Relaxed structures from a DFT study of these cases:
- the reaction La(NMe2)2* + Cl* + HNMe2(g) → La(NMe2)3* + HCl(g) at a top La atom (originally bonded to 8 Cl) on LaCl3(10-10)
- the reaction La(NMe2)3* → La vacancy + La(NMe2)3(g) at a top La atom (originally bonded to 8 Cl) on LaCl3(10-10)
- the reaction La* + 3 Cl* → La vacancy + LaCl3(g) at a top La atom (originally bonded to 8 Cl) on LaCl3(10-10)
- the reaction La* + 3 Cl* + 3 HNMe2(g) → La vacancy + La(NMe2)3(g) + 3 HCl(g) at a top La atom (originally bonded to 8 Cl) on LaCl3(10-10)
- the etch reaction LaCl3(s) + 3 HNMe2(g) → La(NMe2)3(g) + 3 HCl(g) of bulk LaCl3 (P63/m)
- a top La atom (originally bonded to 8 Cl) carrying 2 NMe2 (the surface has 2 Cl fewer) on LaCl3(10-10)
- a top La atom (originally bonded to 8 Cl) carrying 3 NMe2 (the surface has 3 Cl fewer) on LaCl3(10-10)

They can include metastable forms and reference structures, such as a clean host or a free molecule. Learned potentials proposed many of the starting structures, and made any amorphous part.

A slab (C6Cl69H18La24N3), relaxed in r2SCAN+rVV10 with the first 24 atoms held:
120
Lattice="14.9225 0 0 7.4612 13.1115 0 0 0 32.5" pbc="T T F"
Cl 4.605 1.092 6.001
Cl 12.065 1.092 6
Cl 4.604 5.463 6
Cl 12.065 5.463 6
Cl 12.065 9.834 6
Cl 19.526 9.833 6.001
Cl 1.692 1.092 7.381
Cl 9.152 1.092 7.381
Cl 9.153 5.463 7.381
Cl 16.614 5.463 7.381
Cl 9.153 9.833 7.381
Cl 16.614 9.833 7.381
La 3.735 3.277 7.649
La 11.196 3.277 7.649
La 11.196 7.648 7.649
La 18.657 7.647 7.649
La 11.196 12.018 7.649
La 18.657 12.018 7.649
Cl 6.613 3.278 7.957
Cl 14.074 3.277 7.956
Cl 6.613 7.648 7.957
Cl 14.074 7.648 7.956
Cl 14.074 12.018 7.957
Cl 21.535 12.018 7.956
Cl 4.494 1.097 9.485
Cl 11.957 1.09 9.487
Cl 4.502 5.467 9.483
Cl 11.956 5.462 9.478
Cl 11.957 9.831 9.484
Cl 19.423 9.83 9.484
La 7.425 1.096 9.755
La 14.886 1.098 9.767
La 7.435 5.47 9.775
La 14.887 5.464 9.781
La 7.434 9.827 9.774
La 14.885 9.82 9.768
Cl 1.934 3.286 9.973
Cl 9.396 3.281 9.97
Cl 9.403 7.648 9.97
Cl 16.856 7.644 9.972
Cl 9.396 12.017 9.974
Cl 16.851 12.01 9.969
Cl 6.287 3.297 11.378
Cl 13.736 3.287 11.385
Cl 6.302 7.65 11.395
Cl 13.731 7.629 11.395
Cl 13.729 12.021 11.359
Cl 21.214 12.006 11.375
Cl 8.618 1.087 12.438
Cl 1.175 1.113 12.455
Cl 8.654 5.477 12.492
Cl 16.066 5.482 12.5
Cl 8.665 9.808 12.495
Cl 16.063 9.801 12.47
Cl 12.947 9.838 13.803
Cl 5.507 1.121 13.851
Cl 13 1.079 13.882
Cl 5.51 5.487 13.899
Cl 20.472 9.828 13.91
Cl 12.973 5.445 13.989
La 7.491 12.03 14.049
La 14.948 12.02 14.016
La 7.49 3.287 14.065
La 14.923 3.285 14.092
La 7.496 7.642 14.123
La 14.886 7.635 14.145
Cl 10.442 12.065 14.308
Cl 10.367 3.151 14.416
Cl 2.941 3.327 14.381
Cl 17.836 7.66 14.413
Cl 17.85 11.992 14.351
Cl 10.366 7.592 14.643
Cl 0.889 1.074 15.88
Cl 8.256 1.063 15.87
Cl 8.26 5.421 15.925
Cl 8.338 9.872 15.944
Cl 15.726 9.86 15.891
Cl 15.73 5.494 15.961
La 11.212 9.936 16.069
La 3.724 1.146 16.172
La 3.696 5.516 16.214
La 11.171 0.942 16.298
La 18.63 9.901 16.259
Cl 13.225 12.045 16.421
Cl 13.349 3.146 16.536
Cl 5.746 3.283 16.478
La 11.181 5.09 16.468
Cl 5.775 7.657 16.53
Cl 20.781 12.035 16.45
Cl 13.1 7.811 16.58
H 8.552 3.387 17.549
H 15.96 12.182 17.493
H 9.169 7.766 17.699
N 18.035 11.812 17.715
N 10.557 2.761 17.804
Cl 10.357 12.035 17.844
Cl 2.844 3.301 17.868
Cl 17.76 7.673 17.919
N 10.663 6.406 18.209
C 9.228 3.069 18.339
C 16.682 11.961 18.274
C 9.953 7.619 18.446
H 10.634 8.514 18.436
H 12.291 1.748 18.545
H 19.622 10.569 18.507
H 8.765 2.196 18.824
H 16.341 11.05 18.783
C 18.94 11.403 18.793
C 11.384 2.269 18.901
H 12.316 5.284 18.886
H 16.632 12.777 19.011
H 9.268 3.876 19.085
H 19.634 12.185 19.123
C 11.666 6.123 19.205
H 12.346 6.971 19.382
H 9.473 7.666 19.435
H 10.831 1.568 19.547
H 11.779 3.06 19.553
H 18.39 11.035 19.664
H 11.24 5.816 20.172

A slab (C6Cl69H18La24N3), relaxed in r2SCAN+rVV10 with the first 24 atoms held:
120
Lattice="14.9225 0 0 7.4612 13.1115 0 0 0 32.5" pbc="T T F"
Cl 4.605 1.092 6.001
Cl 12.065 1.092 6
Cl 4.604 5.463 6
Cl 12.065 5.463 6
Cl 12.065 9.834 6
Cl 19.526 9.833 6.001
Cl 1.692 1.092 7.381
Cl 9.152 1.092 7.381
Cl 9.153 5.463 7.381
Cl 16.614 5.463 7.381
Cl 9.153 9.833 7.381
Cl 16.614 9.833 7.381
La 3.735 3.277 7.649
La 11.196 3.277 7.649
La 11.196 7.648 7.649
La 18.657 7.647 7.649
La 11.196 12.018 7.649
La 18.657 12.018 7.649
Cl 6.613 3.278 7.957
Cl 14.074 3.277 7.956
Cl 6.613 7.648 7.957
Cl 14.074 7.648 7.956
Cl 14.074 12.018 7.957
Cl 21.535 12.018 7.956
Cl 4.501 1.095 9.488
Cl 11.956 1.088 9.474
Cl 4.506 5.463 9.494
Cl 11.959 5.456 9.488
Cl 11.954 9.839 9.487
Cl 19.423 9.835 9.488
La 14.884 1.101 9.744
La 7.425 9.831 9.749
La 7.44 1.092 9.788
La 7.43 5.456 9.786
La 14.879 5.459 9.775
La 14.889 9.837 9.775
Cl 1.926 3.281 9.954
Cl 9.405 3.282 9.969
Cl 9.391 7.643 9.959
Cl 16.855 7.639 9.964
Cl 9.391 12.024 9.964
Cl 16.865 12.017 9.971
Cl 13.714 3.212 11.417
Cl 6.326 3.269 11.407
Cl 13.741 7.648 11.366
Cl 6.284 7.679 11.416
Cl 13.775 12.032 11.405
Cl 21.222 12.047 11.375
Cl 1.226 1.146 12.432
Cl 16.083 5.415 12.445
Cl 8.691 9.818 12.419
Cl 8.689 1.102 12.493
Cl 8.663 5.482 12.483
Cl 16.092 9.803 12.458
Cl 12.999 5.482 13.836
Cl 5.616 1.112 13.939
Cl 5.574 5.426 13.875
Cl 13.025 9.838 13.897
La 7.694 12.049 13.928
Cl 20.543 10 13.987
La 7.595 3.263 14.129
La 14.923 3.265 14.103
La 14.949 7.628 14.063
La 7.498 7.671 14.097
La 15.041 12.017 14.117
Cl 13.06 0.888 14.24
Cl 17.902 7.589 14.271
Cl 10.55 12.043 14.328
Cl 2.958 3.228 14.375
Cl 10.39 7.742 14.38
Cl 17.831 11.945 14.401
Cl 10.454 3.268 14.502
Cl 0.894 0.984 15.926
Cl 8.295 5.514 15.9
Cl 15.809 5.475 15.852
Cl 15.739 9.776 15.945
Cl 8.291 9.999 15.909
Cl 8.392 1.048 16.045
La 18.589 9.776 16.139
La 3.782 1.092 16.224
La 3.747 5.436 16.151
La 11.189 5.499 16.228
La 11.22 9.851 16.218
Cl 5.776 7.644 16.443
Cl 5.806 3.283 16.513
Cl 13.381 3.444 16.484
Cl 13.239 7.668 16.496
Cl 13.275 12.012 16.517
La 11.347 1.365 16.811
N 18.835 11.81 17.426
H 20.949 11.829 17.421
H 8.57 3.219 17.627
Cl 2.858 3.258 17.848
N 10.579 3.838 17.839
Cl 17.783 7.517 17.844
Cl 10.269 7.787 17.88
Cl 10.367 12.044 17.892
H 20.28 10.292 18.003
C 20.114 11.405 17.987
H 16.806 11.871 18.017
C 17.755 11.424 18.327
C 9.24 3.615 18.389
H 17.57 10.319 18.383
H 14.505 1.672 18.47
H 12.192 5.125 18.465
N 12.46 1.317 18.744
H 8.786 4.54 18.771
C 11.447 4.4 18.871
H 20.238 11.7 19.035
H 9.25 2.9 19.225
C 13.794 1.478 19.273
H 10.475 0.952 19.352
H 12.079 3.654 19.358
H 17.954 11.69 19.37
H 10.882 4.962 19.623
H 14.132 0.577 19.811
C 11.49 1.085 19.776
H 13.862 2.315 19.987
H 11.691 0.176 20.368
H 11.406 1.92 20.492

A slab (C6Cl69H18La24N3), relaxed in r2SCAN+rVV10 with the first 24 atoms held:
120
Lattice="14.9225 0 0 7.4612 13.1115 0 0 0 32.5" pbc="T T F"
Cl 4.605 1.092 6.001
Cl 12.065 1.092 6
Cl 4.604 5.463 6
Cl 12.065 5.463 6
Cl 12.065 9.834 6
Cl 19.526 9.833 6.001
Cl 1.692 1.092 7.381
Cl 9.152 1.092 7.381
Cl 9.153 5.463 7.381
Cl 16.614 5.463 7.381
Cl 9.153 9.833 7.381
Cl 16.614 9.833 7.381
La 3.735 3.277 7.649
La 11.196 3.277 7.649
La 11.196 7.648 7.649
La 18.657 7.647 7.649
La 11.196 12.018 7.649
La 18.657 12.018 7.649
Cl 6.613 3.278 7.957
Cl 14.074 3.277 7.956
Cl 6.613 7.648 7.957
Cl 14.074 7.648 7.956
Cl 14.074 12.018 7.957
Cl 21.535 12.018 7.956
Cl 4.501 1.089 9.488
Cl 11.955 1.096 9.474
Cl 4.493 5.457 9.487
Cl 11.963 5.46 9.489
Cl 11.967 9.833 9.493
Cl 19.42 9.84 9.488
La 14.884 1.082 9.746
La 7.44 1.091 9.786
La 7.428 5.461 9.774
La 14.886 5.463 9.75
La 7.417 9.839 9.778
La 14.892 9.839 9.785
Cl 1.93 3.27 9.965
Cl 9.403 3.281 9.969
Cl 9.394 7.659 9.965
Cl 16.852 7.651 9.959
Cl 9.387 12.015 9.955
Cl 16.866 12.012 9.968
Cl 13.759 3.244 11.378
Cl 6.312 3.265 11.399
Cl 6.28 7.65 11.367
Cl 13.747 7.618 11.415
Cl 13.788 12.022 11.403
Cl 21.172 12.087 11.422
Cl 1.221 1.034 12.438
Cl 16.15 5.475 12.419
Cl 8.617 9.887 12.449
Cl 8.691 1.082 12.483
Cl 8.635 5.495 12.455
Cl 16.13 9.811 12.483
Cl 20.463 9.817 13.841
Cl 5.615 1.068 13.929
La 15.152 3.243 13.932
Cl 5.565 5.46 13.893
Cl 13.037 9.868 13.876
Cl 13.081 5.301 13.975
La 7.574 3.281 14.103
La 14.961 7.626 14.097
La 7.488 7.672 14.064
La 7.454 12.034 14.117
La 15.059 12.027 14.12
Cl 13.066 1.304 14.284
Cl 3.091 3.25 14.327
Cl 10.442 7.718 14.264
Cl 10.356 3.345 14.42
Cl 17.85 7.548 14.381
Cl 10.421 12.06 14.378
Cl 17.909 12.025 14.526
Cl 0.916 1.191 15.929
Cl 15.753 5.293 15.907
Cl 8.284 5.525 15.941
Cl 8.346 9.822 15.862
Cl 15.752 9.781 15.915
Cl 8.39 1.126 16.007
La 11.138 5.533 16.124
La 3.796 1.086 16.219
La 3.763 5.436 16.217
La 18.644 9.782 16.238
La 11.208 9.857 16.156
Cl 13.239 7.654 16.44
Cl 5.823 3.279 16.51
Cl 5.779 7.621 16.498
Cl 20.827 11.85 16.507
Cl 13.273 12.012 16.51
La 11.315 0.827 16.875
N 11.544 3.491 17.335
H 13.623 3.804 17.571
H 16.051 11.981 17.581
H 9.481 3.155 17.695
Cl 10.325 7.758 17.849
N 18.048 11.383 17.846
H 13.822 1.185 17.889
Cl 2.917 3.244 17.892
Cl 17.735 7.482 17.887
Cl 10.334 12.032 17.854
C 12.675 4.039 18.062
C 10.35 3.631 18.164
H 12.644 5.159 18.166
H 10.047 4.69 18.36
C 16.816 11.945 18.354
H 19.612 10.1 18.541
H 16.93 12.981 18.745
C 13.474 1.024 18.924
C 18.904 10.874 18.91
N 12.033 0.93 18.992
H 12.724 3.69 19.099
H 10.496 3.208 19.166
H 16.411 11.371 19.197
H 13.987 0.11 19.265
H 19.554 11.637 19.348
H 13.873 1.866 19.507
H 18.324 10.385 19.702
H 10.476 0.871 20.398
C 11.567 0.918 20.356
H 11.952 0.059 20.929
H 11.882 1.821 20.904

A slab (C6Cl69H18La24N3), relaxed in r2SCAN+rVV10 with the first 24 atoms held:
120
Lattice="14.9225 0 0 7.4612 13.1115 0 0 0 32.5" pbc="T T F"
Cl 4.605 1.092 6.001
Cl 12.065 1.092 6
Cl 4.604 5.463 6
Cl 12.065 5.463 6
Cl 12.065 9.834 6
Cl 19.526 9.833 6.001
Cl 1.692 1.092 7.381
Cl 9.152 1.092 7.381
Cl 9.153 5.463 7.381
Cl 16.614 5.463 7.381
Cl 9.153 9.833 7.381
Cl 16.614 9.833 7.381
La 3.735 3.277 7.649
La 11.196 3.277 7.649
La 11.196 7.648 7.649
La 18.657 7.647 7.649
La 11.196 12.018 7.649
La 18.657 12.018 7.649
Cl 6.613 3.278 7.957
Cl 14.074 3.277 7.956
Cl 6.613 7.648 7.957
Cl 14.074 7.648 7.956
Cl 14.074 12.018 7.957
Cl 21.535 12.018 7.956
Cl 4.502 1.095 9.485
Cl 11.954 1.092 9.476
Cl 4.5 5.455 9.484
Cl 11.956 5.465 9.485
Cl 11.962 9.841 9.49
Cl 19.419 9.828 9.488
La 7.433 1.085 9.756
La 14.89 1.094 9.781
La 7.431 5.466 9.752
La 14.889 5.457 9.779
La 7.419 9.838 9.776
La 14.887 9.836 9.778
Cl 1.936 3.275 9.973
Cl 9.4 3.276 9.966
Cl 16.856 7.647 9.976
Cl 9.39 7.658 9.959
Cl 9.395 12.02 9.974
Cl 16.856 12.012 9.96
Cl 6.327 3.27 11.378
Cl 13.731 3.263 11.381
Cl 6.267 7.611 11.398
Cl 13.751 7.649 11.377
Cl 21.196 12.04 11.375
Cl 13.748 12.055 11.416
Cl 8.7 1.051 12.449
Cl 8.686 5.499 12.434
Cl 1.175 1.1 12.503
Cl 16.091 5.437 12.488
Cl 8.603 9.825 12.456
Cl 16.087 9.865 12.474
Cl 13 5.474 13.881
Cl 12.98 9.825 13.872
Cl 20.433 9.854 13.852
Cl 13.013 1.08 14.008
Cl 5.577 1.22 13.971
La 7.722 3.27 13.969
Cl 5.563 5.315 13.954
La 14.884 3.259 14.104
La 14.925 7.643 14.081
La 7.468 7.656 14.082
La 7.424 12.027 14.096
La 14.984 12.033 14.116
Cl 17.873 7.695 14.291
Cl 10.419 11.955 14.306
Cl 10.373 7.618 14.371
Cl 10.481 3.227 14.462
Cl 2.906 3.272 14.52
Cl 17.792 12.146 14.562
Cl 8.224 5.385 15.886
Cl 8.296 9.816 15.876
Cl 15.725 9.804 15.878
Cl 0.882 1.085 15.998
Cl 8.199 1.258 16.018
Cl 15.779 5.485 15.954
La 3.693 0.907 16.103
La 3.684 5.665 16.097
La 11.161 9.731 16.179
La 11.162 5.378 16.284
La 18.626 9.974 16.258
Cl 13.317 3.328 16.512
Cl 5.758 7.662 16.466
Cl 13.211 7.651 16.503
Cl 13.213 11.977 16.469
Cl 20.767 11.974 16.511
La 11.261 1.111 16.878
Cl 4.693 3.274 17.401
H 15.945 12.136 17.564
H 8.473 3.287 17.752
N 17.973 11.631 17.849
Cl 10.302 11.954 17.848
N 10.537 3.722 17.897
Cl 17.732 7.644 17.872
Cl 10.237 7.677 17.883
C 16.597 11.742 18.343
C 9.183 3.696 18.469
H 12.057 5.142 18.535
H 19.448 10.202 18.545
H 14.311 1.029 18.572
H 16.176 10.777 18.66
H 8.823 4.694 18.756
N 12.245 1.094 18.861
C 11.478 4.243 18.885
C 18.846 11.087 18.885
H 12.257 3.526 19.148
H 19.608 11.796 19.214
H 16.524 12.418 19.206
C 13.586 1.061 19.387
H 10.223 1.156 19.422
H 9.139 3.072 19.371
H 18.287 10.705 19.744
H 10.976 4.603 19.787
C 11.23 1.125 19.876
H 13.761 0.179 20.024
H 13.811 1.947 20.004
H 11.241 0.237 20.529
H 11.293 2.012 20.526
